Calculations on BaCaAu2Si2 (#25) (-1.5% strain applied along the [001] axis) with PET-OMAD-S (machine-learned potential) yield a volume per atom of 23.9 Å3/atom.
Calculations on VPtS2Se2 (#156) with rev-vdW-DF2 yield a volume per atom of 19.4 Å3/atom.